Calculated properties

At the PBE0-D3(BJ)//ωB97X-D3(BJ) level, the reaction WF6(g) + Si2H6(g) → W(SiH3)F5(g) + SiH3F(g) (remark: not checked against measurements) shows a 298 K reaction enthalpy of 44.9 kJ mol⁻¹.